Simulation summary

CH2NCH adsorbed on N-terminated ε-TaN(10-11) / rev-vdW-DF2 / d(C_ads–Ta_surf), shortest: 2.15 angstrom / d(N_ads–Ta_surf), shortest: 2.16 angstrom / C–H bond length in the adsorbate: 1.10 angstrom / d$_{max}$(C-N) within the adsorbate: 1.45 angstrom